Simulation summary

* gallium zinc oxide (amorphous, 1 Ga per 5 Zn), O atom (neighbours Zn at 1.94 Å (which has 3 O), Zn at 1.97 Å (4 O), Zn at 2.05 Å (4 O), Zn at 2.14 Å (4 O); 2.52 Å from the defect) at interstitial H (charge 0; as H on metal; nearest metals Zn at 1.7 Å, Zn at 1.7 Å, Zn at 2.4 Å, Ga at 3.0 Å and Ga at 3.3 Å): LAK on r²SCAN geometries (remark: a learned potential made the glass; this form is never the stable one in HSE06) Fermi contact coupling A_iso of ¹⁷O -39.9 MHz, principal value of A(¹⁷O) with the smallest magnitude -14.3 MHz, ¹⁷O hyperfine principal value (intermediate in magnitude) -15.2 MHz, ¹⁷O HFC tensor principal value of greatest magnitude -90.3 MHz
* amorphous InGaZnO_x (In/Ga/Zn molar ratio 2/3/1), O atom (bonded to 3 Ga; 2.45 Å from the defect) at interstitial H (charge +1; as a hydroxyl; nearest metals Ga at 2.4 Å, Ga at 2.7 Å, In at 2.7 Å, Zn at 2.8 Å and Ga at 2.9 Å): r2SCAN (remark: not checked against measurements; a learned potential made the glass; without the cell's charged background, about 0.2 eV higher per unit of positive charge; with the core hole its sign may differ) initial-state contribution to the O 1s binding energy shift from the average over O atoms in the defect-free film -0.56 eV, initial-state contribution to the O 1s binding energy shift, referenced to the same atom with no defect present 0.16 eV
* amorphous InGaZnO_x (In/Ga/Zn molar ratio 3/2/1), In atom (bonded to 5 O; 2.87 Å from the defect) at interstitial H (charge +1; as a hydroxyl; nearest metals Ga at 2.4 Å, In at 2.6 Å, In at 2.9 Å, In at 2.9 Å and In at 3.1 Å): r2SCAN (remark: not checked against measurements; a learned potential made the glass; includes a lasting rearrangement of the glass; without the cell's charged background, about 0.2 eV higher per unit of positive charge; with the core hole its sign may differ) initial-state contribution to the In 1s binding energy shift from the average over In atoms in the defect-free film 0.24 eV, initial-state contribution to the In 1s binding energy shift, referenced to the same atom with no defect present 0.13 eV
* Mo in place of one Si atom 2.7 Å below the Si-terminated IrSi(011) surface, axes b < a < c: RPBE on rescaled rev-vdW-DF2 geometries (remark: the same calculation in rev-vdW-DF2 missed its lab check on pure metals; a whole plane shifted sideways, so it may depend on the slab's size; reference state: a whole plane shifted sideways, so it may depend on the slab's size) energy of segregation from the corresponding site 4.5 Å deep to this site (negative if favorable) -0.14 eV
* solid Al(thf)Br3, molecular crystal, space group P21, an ordered model of a disordered crystal: r²SCAN+rVV10//rev-vdW-DF2 (remark: the same calculation in rev-vdW-DF2 missed its lab check on differences between like compounds) magnitude of the static lattice energy (vibrations neglected) 105.8 kJ/mol, Δ_subH at 298 K 101.8 kJ/mol
* GaAs (F-43m) with Se on 3.7% of the As sites (8.1×10²⁰ cm⁻³), periodic array of neutral dopants, at the undoped r2SCAN lattice: r2SCAN (remark: rough, as the carriers share unlike valleys) mean lattice strain Δa/a on cell relaxation 0.291 %, ratio of linear lattice strain to dopant concentration, ε/N 3.57 Å³
* calcium-doped tetragonal Hf0.5Zr0.5O2 (space group P42/nmc) with Ca on 3.12% of its cation sites and compensating vacancies on 1.56% of its O sites, clamped to the polar phase's (001) plane at -3% biaxial strain, in its own lowest orientation, one quasi-random Zr16Hf15CaO63 cell: r²SCAN+rVV10 (remark: this method missed its lab check) one third of the trace of the static dielectric tensor at fixed strain 42.1, static εzz at fixed strain (z along both the film normal and the fourfold axis) 18.5, smallest principal component of the clamped static dielectric tensor 18.5, middle principal static relative permittivity at fixed strain 45.2, ε_max^S (static, largest principal value) 62.7
* the reaction W((CH3)3CN)2(CH3NCH2)(N(CH3)2)* → W((CH3)3CN)2(N(CH3)2)* + CH3NCH2* on W(110): harmonic transition-state theory on r²SCAN+rVV10//rev-vdW-DF2 (remark: the same calculation in rev-vdW-DF2 missed its lab check on barriers; the barrier may be too low, as DFT didn't follow the whole path; an earlier saddle may be higher) 200 °C forward rate constant, log10(k/s⁻¹) 9.5, 300 °C forward rate constant, log10(k/s⁻¹) 10.2, 400 °C forward rate constant, log10(k/s⁻¹) 10.7, log10 kb (s⁻¹ per site, unit coverages) at 300 °C 0.9
* aqueous [Ni(CN)(H2O)5]⁺ ion, octahedral, triplet, ligand bound by 1 C; ligand, in any protonation state: cyanide: B3LYP-D4/C-PCM with no outer waters highest normal-mode frequency (harmonic) 3830 cm-1
* amorphous InGaZnO_x (In/Ga/Zn molar ratio 5/1/3), In atom (bonded to 5 O; to 6 O without the defect; 2.99 Å from the defect) at interstitial H (charge -1; as H on metal; nearest metals Zn at 1.6 Å, Zn at 1.7 Å, Zn at 2.9 Å, In at 2.9 Å and Ga at 3.0 Å): r2SCAN (remark: such values missed their lab check, which had only other elements; a learned potential made the glass; usually not the lowest form at this charge) ¹¹⁵In quadrupolar coupling constant C_Q 245 MHz, electric field gradient asymmetry parameter 0.54
* the reaction Ir(CH2CHCH2)(CO)3* + O* → Ir(CH2CCH2)(CO)3* + OH* on Ir(211): harmonic transition-state theory on RPBE//rev-vdW-DF2 (remark: the barrier may be far too high, as the path may not begin at the reactant's lowest pose; probably too high; only an estimate, as no saddle converged) log10 of the forward rate coefficient in s⁻¹ per surface site at 200 °C, for unit coverages of the reactants 4.1, log10 of the forward rate coefficient in s⁻¹ per surface site at 300 °C, for unit coverages of the reactants 5.9, log10 of the forward rate coefficient in s⁻¹ per surface site at 400 °C, for unit coverages of the reactants 7.1, log10 kb (s⁻¹ per site, unit coverages) at 300 °C -2.1
* clean Mo(110), inhibitor layer of phenylphosphonic acid (bound by PhPO3H2 → PC6H6O3* + ½ H2), 1.54 nm² cell: r²SCAN+rVV10 (remark: this method missed its lab check on layers' densities and losses) mean reaction energy of the molecules added between 0 and 0.7 per nm² -5.24 eV, mean reaction energy of the molecules added between 0.7 and 1.3 per nm² -5.35 eV, mean reaction energy of the molecules added between 1.3 and 2 per nm² -5.62 eV, mean reaction energy of the molecules added between 2 and 2.6 per nm² -1.59 eV
* β-silicon nitride, native nitrogen interstitial (N(i)), net spin 1 μB at charge -2 and 0 μB at charge -3, in a metastable form at charge -3: DD-r²SCAN (remark: one charge is never the lowest (negative U); such values missed their lab check) 0 K emission peak width (FWHM) for capture of a VBM hole by the -3 charge state 0.72 eV
* pair of neutral Fe and Cu atoms in vacuum, lowest electronic state found, spin-unrestricted: scalar-relativistic r²SCAN ⟨S²⟩ at 0.6 Å 3.75, ⟨S²⟩ at 0.7 Å 3.75, ⟨S²⟩ at 0.8 Å 3.75, ⟨S²⟩ at 0.9 Å 3.75, ⟨S²⟩ at 1 Å 3.76, ⟨S²⟩ at 1.1 Å 3.76
* Li2AuIn (F-43m), r2SCAN structure: r²SCAN+SOC average Fermi velocity 11.2 ×10⁵ m/s
* gaseous TaO(NH2)3, name: triamidooxotantalum: ωB97M-V//ωB97X-D3(BJ) (remark: the ion is at best metastable) Ta 5d component of the MO hosting the attached electron after geometry relaxation of the anion 67 %, Ta 6s component of the MO hosting the attached electron after geometry relaxation of the anion 14 %, H 1s component of the MO hosting the attached electron after geometry relaxation of the anion 8 %, proportion of the additional electron's orbital in the relaxed negative ion not described by the free atoms' occupied shells 5 %, r_rms of the extra electron's orbital in the relaxed anion 1.9 Å
* bare anatase TiO2(101), ordered monolayer of the thiol C6H6S (R-SH → RS* + H*, R = phenyl, H* on a surface anion): optB88-vdW on rev-vdW-DF2 geometries (remark: this kind of calculation missed its lab check; at one density or more, protons moved, so the layer isn't quite the equation's product) grafting density giving the lowest per-molecule energy (of 2.58, 3.45 and 5.17) 2.58 molecules/nm²
* amorphous InGaZnO_x (In/Ga/Zn molar ratio 4/2/3), Ga atom (bonded to 4 O; 3.86 Å from the defect) at an O vacancy (charge +2; the missing O was bonded to 3 In; nearest metals In at 2.3 Å, In at 2.4 Å, In at 2.7 Å, Ga at 3.0 Å and Zn at 3.1 Å): r2SCAN (remark: not checked against measurements; a learned potential made the glass; includes a lasting rearrangement of the glass; without the cell's charged background, about 0.2 eV higher per unit of positive charge; with the core hole its sign may differ) initial-state contribution to the Ga 1s binding energy shift from the average over Ga atoms in the defect-free film 0.54 eV, initial-state contribution to the Ga 1s binding energy shift, referenced to the same atom with no defect present 0.44 eV
* conversion of adsorbed MoO2(NH3)Cl to adsorbed MoO2(HCl)(NH2) on Mo/N-terminated β-Mo2N(001): r²SCAN+rVV10//rev-vdW-DF2 (remark: the same calculation in rev-vdW-DF2 missed its lab check; only an estimate, as no saddle converged) activation energy from the adsorbed reactant 1.72 eV
* hydroxylated m-ZrO2(-111) surface (4.5 bridging OH/nm²), reaction O-H* + Hf(NMe2)4 → O-Hf(NMe2)3* + HNMe2 (Hf(NMe2)4 = tetrakis(dimethylamido)hafnium) at a full inhibitor layer of ethanol (bound by EtOH + OH* → C2H5O* + H2O; 4.5 per nm²), less one molecule per cell,, 1.33 nm² cell, gas at 10 Pa: transition-state theory on optB88-vdW//r²SCAN+rVV10 (remark: not checked against measurements; with estimated vibrations) Arrhenius activation energy for reaction from the adsorbed state (250 °C) 0.16 eV, common logarithm of the forward reaction rate coefficient (per second, from the adsorbed state) at 250 °C 11.5, base-10 logarithm of the reverse rate coefficient in s⁻¹ at 250 °C 6.8, log10 of the fraction of impinging molecules that react at 250 °C -0.1
* amorphous In-Ga-Zn oxide (In:Ga:Zn = 1:3:2), Zn atom (bonded to 4 O and 1 H; to 4 O without the defect; 1.76 Å from the defect) at interstitial H (charge -1; as H on metal; nearest metals Ga at 1.6 Å, Zn at 1.8 Å, Ga at 3.0 Å, Ga at 3.3 Å and Zn at 3.4 Å): r2SCAN (remark: not checked against measurements; a learned potential made the glass; usually not the lowest form at this charge; without the cell's charged background, about 0.2 eV higher per unit of positive charge; with the core hole its sign may differ) initial-state contribution to the Zn 1s binding energy shift from the average over Zn atoms in the defect-free film -0.05 eV, initial-state contribution to the Zn 1s binding energy shift, referenced to the same atom with no defect present -0.01 eV
* [Pt(NH3)(H2O)3]²⁺ in aqueous solution, square planar, singlet: B3LYP-D4/C-PCM with no outer waters internuclear distance between the most positively charged H and the O bonded to it 0.976 Å, vibrational ZPE 307.4 kJ/mol, coordination number of Pt 4
* alpha-alumina (R-3c), copper-for-aluminum substitution (CuAl), charge 0, spin 1, about C3 symmetry, nucleus: Cu with 6 O at 1.93 to 2.00 Å, part of the defect and with the most spin: HSE06 (remark: not checked against measurements) ⁶³Cu NQCC (eQV_zz/h) -0.11 MHz
* amorphous In-Ga-Zn oxide (In:Ga:Zn = 3:1:2), Zn atom (bonded to 4 O; 3.57 Å from the defect) at an O vacancy (charge +2; the missing O was bonded to 2 In and 2 Zn; nearest metals Zn at 1.9 Å, In at 2.2 Å, In at 2.3 Å, Zn at 2.5 Å and In at 3.6 Å): HSE06 on r²SCAN geometries (remark: such values missed their lab check; a learned potential made the glass) ⁶⁷Zn quadrupole coupling constant (C_Q) -19.3 MHz